{"formula": "wurtzite AlN", "sg": "P63mc", "case": "Y on Al's site next to interstitial N, charge +2, spin 1/2, about C1 symmetry, nucleus: N with 1 N at 1.19 Å, 1 Al at 1.88 Å and 1 Y at 2.35 Å, part of the defect and with the most spin", "xc": "HSE06", "local p-channel spin population (PAW-sphere projection) [electrons]": 0.365}
{"formula": "HfZrO4", "sg": "Pc, monoclinic", "case": "Si_Hf-Ta_Hf, polar orthorhombic phase, Hf and Zr in alternate (001) planes, charge 0, spin 1/2, about C1 symmetry, nucleus: O with 1 Ta at 1.95 Å and 2 Zr at 2.03 to 2.11 Å, 1.95 Å from the atom with the most spin", "xc": "HSE06", "remark": "this charge is never the stable one", "local p-channel spin population (PAW-sphere projection) [electrons]": -0.004}
{"formula": "monoclinic HfO2", "sg": "P21/c, monoclinic", "case": "N_O-Sn_Hf, charge +2, spin 1/2, on the O site with 3 Hf at a mean 2.08 Å, about C1 symmetry, nucleus: N with 1 O at 1.39 Å and 2 Hf at 2.14 to 2.24 Å, part of the defect and with the most spin", "xc": "HSE06", "local p-channel spin population (PAW-sphere projection) [electrons]": 0.524}
{"formula": "alpha-Al2O3", "sg": "R-3c, rhombohedral", "case": "Os_Al, charge +2, spin 3/2, about C3 symmetry, nucleus: O with 3 Al at 1.90 to 2.07 Å and 1 Os at 1.91 Å, 1.91 Å from the atom with the most spin, mean of 3 alike", "xc": "HSE06", "local p-channel spin population (PAW-sphere projection) [electrons]": 0.119}